Computed values

Task: estimate the PBEsol result for ferroelectric LiNbO<sub>3</sub>(11-20) (thickness t = 7.7 Å).
Answer: surface energy γ 1.21 J/m^2

Q: What does r²SCAN give for anti-CdCl2-type Cs<sub>2</sub>O(11-20) (thickness t = 6.2 Å)?
A: The surface energy γ is 0.24 J/m^2.

Task: estimate the PET-OMat-S (machine-learned potential) result for tetragonal Ni1 Ru1 Si2(110) [P4/mmm] (thickness t = 4.1 Å).
Answer: surface energy γ 1.08 J/m^2

Q: What does PBEsol give for the (11-20) surface of CdHgSe2 [P3m1] (4.3 Å film)?
A: The surface energy γ is 0.20 J/m^2.

Task: estimate the r²SCAN result for rhombohedral ordered In<sub>0.2</sub>Ga<sub>0.8</sub>Sb(11-20) [R3m] (thickness t = 4.5 Å) (remark: doubtful: it includes the strain energy of another functional's geometry).
Answer: surface energy γ 0.41 J/m^2

Task: estimate the r2SCAN+rVV10 result for the (001) surface of wolframite InTaO4 [P2/c] (7.8 Å film).
Answer: surface energy γ 1.79 J/m^2

Task: estimate the PBEsol result for the (111) surface of L12 TaCo3 [Pm-3m] (4.1 Å film).
Answer: surface energy γ 3.00 J/m^2

Task: estimate the PBE result for rock-salt AgCl(001) (thickness t = 16.9 Å).
Answer: surface energy γ 0.12 J/m^2

Q: What does r2SCAN+rVV10 give for NaCl-type LuN(110) (thickness t = 10.1 Å) (remark: doubtful: it includes the strain energy of another functional's geometry)?
A: The surface energy γ is 2.98 J/m^2.

Task: estimate the PBEsol result for tetragonal Bi1 Na1 Y1(100) [I4/mmm] (thickness t = 7.2 Å).
Answer: surface energy γ 0.67 J/m^2

Task: estimate the PBEsol result for rhombohedral Pb1 Se1 Sn1 Te1(11-20) [R3m] (thickness t = 4.5 Å) (remark: doubtful: it includes the strain energy of another functional's geometry).
Answer: surface energy γ 0.25 J/m^2

Q: What does PET-OMAD-S (machine-learned potential) give for rhombohedral C1 Si1 V2(11-20) [R-3m] (thickness t = 8.6 Å)?
A: The surface energy γ is 2.74 J/m^2.

Task: estimate the optB88-vdW result for cubic Au1 Ge1 Sc1(110) [F-43m] (thickness t = 8.9 Å) (remark: doubtful: it includes the strain energy of another functional's geometry).
Answer: surface energy γ 1.60 J/m^2

Task: estimate the PBE result for the (100) surface of La4N2S3 [Pnnm] (6.8 Å film).
Answer: surface energy γ 0.66 J/m^2

Experimentally, HfC (phase not stated) has a mean surface energy of 1.825 J/m² (1773 K, multiphase equilibrium).
Q: What does LDA give for rock-salt HfC(110) (thickness t = 9.7 Å)?
A: The surface energy γ is 4.09 J/m^2.

Q: What does PBEsol give for the (110) surface of HfTaC2 [P4/mmm] (9.0 Å film)?
A: The surface energy γ is 1.78 J/m^2.